r²SCAN gives a Zn atom (bonded to 4 O; 3.54 Å from the defect) at an O vacancy holding two H (charge 0; as two H on metals; the missing O was bonded to 2 Ga and 1 Zn; nearest metals Ga at 1.7 Å, Ga at 2.0 Å, Zn at 2.4 Å, Zn at 3.0 Å and Zn at 3.3 Å) in amorphous Ga-Zn oxide (Ga:Zn = 1:1) (remark: not checked against measurements; a learned potential made the glass; with the core hole its sign may differ) a Zn 1s binding energy shift without final-state effects, relative to the Zn average in the defect-free film of 0.41 eV and a defect-induced initial-state shift in the Zn 1s binding energy of the same atom of 0.02 eV.
r²SCAN gives a Zn atom (bonded to 4 O; 2.89 Å from the defect) at an O vacancy with one H 2.2 Å away (charge -1; as H on metal; the missing O was bonded to 1 In, 1 Ga and 2 Zn; the metals nearest to the vacant site are Ga at 1.7 Å, Zn at 1.8 Å, Zn at 2.3 Å, In at 2.4 Å and Zn at 2.9 Å) in amorphous InGaZnO4 generated with a cooling rate of 3 K/ps (remark: not checked against measurements; a learned potential made the glass; metals trap two of the electrons, and in HSE06 such forms are almost never as stable as charge +1; without the cell's charged background, about 0.2 eV higher per unit of positive charge; with the core hole its sign may differ) a Zn 1s binding energy shift without final-state effects, relative to the Zn average in the defect-free film of 0.35 eV and a defect-induced initial-state shift in the Zn 1s binding energy of the same atom of 0.14 eV.
r²SCAN predicts that a Zn atom (bonded to 4 O; 3.76 Å from the defect) at an O vacancy (charge 0; the missing O was bonded to 1 In and 3 Zn; nearest metals Zn at 1.5 Å, Zn at 1.5 Å, In at 2.1 Å, Zn at 2.5 Å and Zn at 3.0 Å) in indium zinc oxide (amorphous, 1 In per 3 Zn) (remark: not checked against measurements; a learned potential made the glass; it may ionize in a larger cell; with the core hole its sign may differ) has a Zn 1s binding energy shift without final-state effects, relative to the Zn average in the defect-free film of -0.35 eV and a defect-induced initial-state shift in the Zn 1s binding energy of the same atom of -0.03 eV.
r²SCAN gives a Zn atom (bonded to 4 O; 2.98 Å from the defect) at an O vacancy (charge 0; the missing O was bonded to 1 Ga and 3 Zn; nearest metals Ga at 1.6 Å, Zn at 1.7 Å, Zn at 1.8 Å, Zn at 2.7 Å and Zn at 3.0 Å) in amorphous indium gallium zinc oxide with an atomic ratio of In:Ga:Zn = 1:3:6 (remark: not checked against measurements; a learned potential made the glass; with the core hole its sign may differ) a Zn 1s binding energy shift without final-state effects, relative to the Zn average in the defect-free film of -0.35 eV and a defect-induced initial-state shift in the Zn 1s binding energy of the same atom of -0.05 eV.
r²SCAN gives a Zn atom (bonded to 5 O; 3.75 Å from the defect) at an O vacancy (charge +2; the missing O was bonded to 3 Ga and 1 Zn; nearest metals Ga at 2.4 Å, Ga at 2.4 Å, Ga at 2.5 Å, Zn at 2.7 Å and Zn at 3.0 Å) in gallium zinc oxide (amorphous, 2 Ga per 1 Zn) (remark: not checked against measurements; a learned potential made the glass; includes a lasting rearrangement of the glass; without the cell's charged background, about 0.2 eV higher per unit of positive charge; with the core hole its sign may differ) a Zn 1s binding energy shift without final-state effects, relative to the Zn average in the defect-free film of 0.05 eV and a defect-induced initial-state shift in the Zn 1s binding energy of the same atom of 0.17 eV.
r²SCAN gives a Zn atom (neighbours O at 1.88, 1.99, 2.00 and 2.03 Å; nearest metal Zn at 2.76 Å) in amorphous indium gallium zinc oxide with an atomic ratio of In:Ga:Zn = 2:1:3 (defect-free, melt-quenched sample 5) (remark: not checked against measurements; a learned potential made the glass) a Zn 1s binding energy shift without final-state effects, relative to the Zn average in the defect-free film of -0.10 eV.
r²SCAN gives a Zn atom (bonded to 3 O; to 4 O without the defect; 1.76 Å from the defect) at an O vacancy (charge 0; the missing O was bonded to 4 Zn; nearest metals Zn at 1.6 Å, Zn at 1.7 Å, Zn at 1.8 Å, Zn at 2.0 Å and Zn at 3.4 Å) in indium zinc oxide (amorphous, 1 In per 5 Zn) (remark: not checked against measurements; a learned potential made the glass; with the core hole its sign may differ) a Zn 1s binding energy shift without final-state effects, relative to the Zn average in the defect-free film of 0.55 eV and a defect-induced initial-state shift in the Zn 1s binding energy of the same atom of 0.46 eV.
r²SCAN predicts that a Zn atom (bonded to 5 O; to 4 O without the defect; 3.44 Å from the defect) at interstitial H (charge -1; as H on metal; nearest metals In at 1.8 Å, Zn at 1.9 Å, Zn at 2.1 Å, In at 2.9 Å and In at 2.9 Å) in indium zinc oxide (amorphous, 1 In per 2 Zn) (remark: not checked against measurements; a learned potential made the glass; usually not the lowest form at this charge; without the cell's charged background, about 0.2 eV higher per unit of positive charge; with the core hole its sign may differ) has a Zn 1s binding energy shift without final-state effects, relative to the Zn average in the defect-free film of -0.03 eV and a defect-induced initial-state shift in the Zn 1s binding energy of the same atom of -0.40 eV.
r²SCAN gives a Zn atom (bonded to 4 O; 3.37 Å from the defect) at an O vacancy holding one H (charge +1; as H on metal; the missing O was bonded to 3 In and 1 Ga; nearest metals Ga at 1.7 Å, In at 2.4 Å, In at 2.4 Å, In at 2.8 Å and Zn at 3.5 Å) in amorphous indium gallium zinc oxide with an atomic ratio of In:Ga:Zn = 5:1:6 (remark: not checked against measurements; a learned potential made the glass; without the cell's charged background, about 0.2 eV higher per unit of positive charge; with the core hole its sign may differ) a Zn 1s binding energy shift without final-state effects, relative to the Zn average in the defect-free film of -0.37 eV and a defect-induced initial-state shift in the Zn 1s binding energy of the same atom of 0.00 eV.